formula	symmetry	system	theory	result
Ca2 Cs1 Lu6 Na1 O12	C2/m	-	r2SCAN	total magnetic moment per atom 0.00 μ_B/atom
Ge15 Si2 Y1	P3̄m1	-	PBEsol	shear modulus 43 GPa; tensile modulus 107 GPa
Al1 Cs2 In2 Rb1 Se6	C2	-	r2SCAN+rVV10	shear modulus 11 GPa; tensile modulus 29 GPa
Th2SiC	R-3m	(10-11) surface	r2SCAN+rVV10	E_vac − E_F 2.71 eV
Ti2Mo3N6	P63/mcm	rich: N	r2SCAN	surface energy of the easiest face's energetically favored termination at the upper limit of the N chemical potential 1.75 J m⁻²
Ir1 Zn1	P6̄m2	(101̄0) surface plane, slab: large	r2SCAN	E_ads of H₂O (r2SCAN) -0.40 eV; E_ads of NH₃ (r2SCAN) -0.71 eV; adsorption energy of H₂O relative to that of NH₃ at the r²SCAN level 0.31 eV
Ca1 Cu2 O3	Pmmn	-	r2SCAN+U	mean atomic volume 12.1 Å³ per atom
Al2 Ru3 Si1	Cmmm	-	r2SCAN	compression modulus 242 GPa
Li2PbGeS4	I-42m	-	r2SCAN	mean atomic volume 20.9 Å³ per atom
Cl2 Ga2 Hg1 S9 Zn6	Imm2	-	r2SCAN+rVV10	density ρ 4.26 g/cm3; formation energy with respect to competing phases 22 meV per atom; energy of cohesion 3.28 eV per atom
La1 Si1 Zn1	P6̄m2	-	r2SCAN	density ρ 5.69 g/cm3; formation energy with respect to competing phases -34 meV per atom; energy of cohesion 4.08 eV per atom; density of states at the Fermi energy 0.61 per eV per atom
NbNi8	I4/mmm	-	PBEsol	theoretical electronic band gap 0.00 eV